At the r2SCAN + transition-state theory with r2SCAN vibrations level, the Si adatom on Ni/Si-terminated δ-Ni2Si(101) (ideal cut, lowest-energy termination) (remark: this method missed its lab check on pure metals' adatoms; a lower path may exist) shows a base-10 logarithm of the defect diffusion coefficient (cm²/s) across [010] at 300 °C of -13.1, a log₁₀ δD (surface mass transport, cm³/s, 100 °C, across [010], stoichiometric) of -31.9, a log₁₀ δD (surface mass transport, cm³/s, 300 °C, across [010], stoichiometric) of -23.9 and a log₁₀ δD (surface mass transport, cm³/s, 400 °C, across [010], stoichiometric) of -21.7.

According to DFT-r2SCAN, an O atom (bonded to 2 Ga and 1 Zn; 2.85 Å from the defect) at interstitial H (charge +1; as a hydroxyl; nearest metals Ga at 2.5 Å, In at 2.6 Å, In at 2.7 Å, Ga at 2.9 Å and Zn at 3.0 Å) in a-In–Ga–Zn–O with cation ratio In:Ga:Zn = 1:1:2 (remark: such values missed their lab check; a learned potential made the glass) has a ¹⁷O quadrupolar coupling constant C_Q of 3.98 MHz and an asymmetry parameter of the nuclear quadrupole interaction of 0.38.

According to DFT-r2SCAN, non-polar orthorhombic (Pbcn) HfO2 with Se on 1.56% of the anion sites (stress-free, Hf32O63Se cell) (remark: not checked against measurements) has a short lattice constant of the pseudocubic cell of 4.931 Å, a length of the middle pseudocubic axis of 5.236 Å and a longest pseudocubic axis of 5.753 Å.

According to LAK on r2SCAN geometries, an O atom (bonded to 3 Ga; 2.98 Å from the defect) at interstitial H (charge -1; as a hydroxyl; nearest metals Ga at 2.5 Å, Ga at 2.5 Å, Ga at 2.7 Å, Ga at 3.2 Å and Ga at 3.2 Å) in a-Ga2O3 (remark: such values missed their lab check; a learned potential made the glass; metals trap two of the electrons) has a ¹⁷O quadrupolar coupling constant C_Q of 5.19 MHz.